Calculated properties

harmonic transition-state theory on rev-vdW-DF2 predicts that the bond scission of adsorbed CHNH that gives CNH* and H* on nickel (111) (remark: this method missed its lab check on barriers) has a log10 of the rate constant of the forward reaction in s⁻¹ at 200 °C of 6.7, a log10 of the rate constant of the forward reaction in s⁻¹ at 300 °C of 8.0, a log10 of the rate constant of the forward reaction in s⁻¹ at 400 °C of 8.9 and a lg(k_rev/s⁻¹) at 300 °C, site-normalised, unit coverages of 3.9.